Simulation summary

HSE run on tetragonal SnZn2Se4 (I-4, no. 82) finished: computed band gap = 1.8 eV